[r2SCAN meta-GGA] MgPb2 in P-6m2, Pb-site Sb (next to 6 Mg and 6 Pb), 1 in 16 (remark: doubtful): electronic density of states near the Fermi level (within about 0.4 eV) = 0.414 states/eV per atom
[DFT (PBEsol)] CoNiGeSi in Pmn21: electronic density of states near the Fermi level (within about 0.4 eV) = 0.381 states/eV per atom